DFT results

crystal  space group  functional  remark  E_form [eV per atom]  observed
MoPdS6Ti  Cm, monoclinic  SevenNet-0 (machine-learned potential)  doubtful: it includes the strain energy of another functional's geometry  -0.68  -
As2Ga3InSb2  Cm, monoclinic  SCAN  doubtful: it includes the strain energy of another functional's geometry  -0.23  -
CdMg3Mn2O6  Cm, monoclinic  GGA-PBEsol  -  -1.93  -
Na2H8AsPO10  Pm  SCAN  doubtful: it includes the strain energy of another functional's geometry  -1.55  -
Al2InN4Sc  Pmmm, orthorhombic  GGA-PBE  doubtful: it includes the strain energy of another functional's geometry  -0.76  -
Cl16Hf2TiZr  P1, triclinic  LDA  doubtful: it includes the strain energy of another functional's geometry  -1.96  -
C3GeSi5Sn  Cm, monoclinic  AM05  doubtful: it includes the strain energy of another functional's geometry  0.24  -
Ta2O5  Cmmm  SCAN  doubtful: it includes the strain energy of another functional's geometry  -3.08  Ta2O5 (phase not stated): formation enthalpy -2062 kJ/mol
NiClBr  R3m  PBE+D3(BJ)  -  -0.65  -
AuCoIn2  Cmmm, orthorhombic  GGA-PBE  -  0.01  -
MnFeTi4O8  F-43m  GGA-PBE  doubtful: it includes the strain energy of another functional's geometry  -2.57  -
Hf2Zr2TiAlN6  C2  SevenNet-0 (machine-learned potential)  -  -1.58  -